Simulation summary

| Crystal | Space group | Case | Theory | Remark | CBM effective mass [m0] |
|---|---|---|---|---|---|
| Ge5SiN8 | R-3m | - | mBJ | - | 0.41 |
| HgCd4Te5 | I-4 | - | vdW-DF-cx | doubtful: the gap is so narrow that the bands may be inverted | 0.03 |
| Ge3Si13 | Pm | +1.5% biaxial strain in the (001) plane | DFT-PBEsol | doubtful | 0.27 |
| PbSrTi2O6 | Pmm2 | on the lattice of PbSrHf2O6 | DFT-PBE | doubtful | 0.98 |